Computed values

Sr2NiCuN [P4/mmm] by DFT-r2SCAN -> real dielectric function ε1(633 nm) 1.2, Im(ε) at 633 nm 11
BaRhIn4 [Cmcm] by DFT-r2SCAN -> real dielectric function ε1(633 nm) -11, Im(ε) at 633 nm 16
MnCoIr6 [P4/mmm] by DFT-r2SCAN -> real dielectric function ε1(633 nm) -13, Im(ε) at 633 nm 39
Zr3Rh2CuAl3 [P-62m] by DFT-r2SCAN -> real dielectric function ε1(633 nm) 2.0, Im(ε) at 633 nm 26
Mg3Al5 [P6_3/mmc] by DFT-r2SCAN -> real dielectric function ε1(633 nm) -38, Im(ε) at 633 nm 25
Ti4SnN2Se [P-6m2] by DFT-r2SCAN -> real dielectric function ε1(633 nm) -0.92, Im(ε) at 633 nm 18
Sc3Au2Hg3 [P-62m] by DFT-r2SCAN -> real dielectric function ε1(633 nm) -3.4, Im(ε) at 633 nm 15
Mg4Ir [I4/m] by DFT-r2SCAN -> real dielectric function ε1(633 nm) 0.02, Im(ε) at 633 nm 21
SrAg3Si [P4/nmm] by DFT-r2SCAN -> real dielectric function ε1(633 nm) -3.3, Im(ε) at 633 nm 20
Cu2S [Imm2] by DFT-r2SCAN -> real dielectric function ε1(633 nm) 12, Im(ε) at 633 nm 2.2
CaYGa3 [Cmcm] by DFT-r2SCAN -> real dielectric function ε1(633 nm) 5.0, Im(ε) at 633 nm 16
Y2Pt5Ga4 [Fmmm] by DFT-r2SCAN -> real dielectric function ε1(633 nm) -1.6, Im(ε) at 633 nm 12
Ag2NiO3 [P-3m1] by r2SCAN+U -> real dielectric function ε1(633 nm) -4.6, Im(ε) at 633 nm 2.1
LaCuIn6 [P4/mmm] by DFT-r2SCAN -> real dielectric function ε1(633 nm) -5.7, Im(ε) at 633 nm 29
La2CuIn2 [C2/m] by DFT-r2SCAN -> real dielectric function ε1(633 nm) -0.14, Im(ε) at 633 nm 19
Ta2Ni9Ga [P4/mmm] by DFT-r2SCAN -> real dielectric function ε1(633 nm) 5.3, Im(ε) at 633 nm 34
LaY2HfN4 [P2/m] by DFT-r2SCAN -> real dielectric function ε1(633 nm) 3.4, Im(ε) at 633 nm 0.79
CoAl2 [P4/mmm] by DFT-r2SCAN -> real dielectric function ε1(633 nm) 3.1, Im(ε) at 633 nm 5.6
Ti8C3As2N3 [P-3m1] by DFT-r2SCAN -> real dielectric function ε1(633 nm) -5.4, Im(ε) at 633 nm 18
Y2ScMg3 [P4/mmm] by DFT-r2SCAN -> real dielectric function ε1(633 nm) -2.1, Im(ε) at 633 nm 17
LaIrPtAl2 [P4/nmm] by DFT-r2SCAN -> real dielectric function ε1(633 nm) -2.2, Im(ε) at 633 nm 20
La2Ni4AgSn3 [P-4m2] by DFT-r2SCAN -> real dielectric function ε1(633 nm) -3.0, Im(ε) at 633 nm 14
ordered Ba0.75Sr0.25Ag [Pmm2] by DFT-r2SCAN -> real dielectric function ε1(633 nm) -5.1, Im(ε) at 633 nm 8.9
RuPt6Zn [P4/mmm] by DFT-r2SCAN -> real dielectric function ε1(633 nm) -13, Im(ε) at 633 nm 37
VCoRuSi [F-43m] by DFT-r2SCAN -> real dielectric function ε1(633 nm) 27, Im(ε) at 633 nm 11
Pt2MnAl [P4/mmm] by DFT-r2SCAN -> real dielectric function ε1(633 nm) -0.20, Im(ε) at 633 nm 17
ordered AgGa0.5Al0.5 [R3m] by DFT-r2SCAN -> real dielectric function ε1(633 nm) -20, Im(ε) at 633 nm 24
Ni3IrSb8 [P2/m] by DFT-r2SCAN -> real dielectric function ε1(633 nm) 9.0, Im(ε) at 633 nm 29
Th6As2P3S [C2/m] by r2SCAN+rVV10 -> real dielectric function ε1(633 nm) -0.75, Im(ε) at 633 nm 3.9
SrPd9As2 [I4_1/amd] by DFT-r2SCAN -> real dielectric function ε1(633 nm) -6.2, Im(ε) at 633 nm 22
ZnGa9Al2 [P4/mmm] by DFT-r2SCAN -> real dielectric function ε1(633 nm) -54, Im(ε) at 633 nm 19
Sr2NiScPO3 [P4/nmm] by DFT-r2SCAN -> real dielectric function ε1(633 nm) 3.6, Im(ε) at 633 nm 2.6